{"compound": "SrAu2Ga2", "space_group": "Cmme", "system": "Al substituting for Ga (5-fold site), 1 in 12", "method": "DFT-PBEsol", "substitutional energy [eV]": -0.16}
{"compound": "Ta3Nb5P8", "space_group": "Amm2, orthorhombic", "system": "point defect W_{Nb} (site 3 of 4), 1 in 10", "method": "N12", "substitutional energy [eV]": 0.99}
{"compound": "Be2H4BNO3F2", "space_group": "R3", "system": "Ge substituting for B, 1 in 4", "method": "rVV10", "substitutional energy [eV]": 4.51}
{"compound": "D022 VPd3", "system": "point defect Mo_{V}, 1 in 8", "method": "r2SCAN+D3(BJ)-ATM", "remark": "doubtful: it includes the strain energy of another functional's geometry", "substitutional energy [eV]": 0.66}
{"compound": "B2 PdCu", "system": "point defect Au_{Pd}, 1 in 16", "method": "DFT-r2SCAN", "substitutional energy [eV]": -0.16}
{"compound": "NiAs-type cobalt monoantimonide", "system": "point defect Bi_{Sb}, 1 in 16", "method": "r2SCAN-L", "remark": "doubtful: it includes the strain energy of another functional's geometry", "substitutional energy [eV]": 0.80}
{"compound": "InAl5N5As", "space_group": "P3m1, trigonal", "system": "point defect Si_{N} (site 1 of 5), 1 in 15", "method": "PET-OMat-S (machine-learned potential)", "substitutional energy [eV]": 4.46}
{"compound": "BaLaPd2Sb2", "space_group": "P-3m1, trigonal", "system": "point defect P_{Sb}, 1 in 8", "method": "DFT-HSE06", "substitutional energy [eV]": -0.04}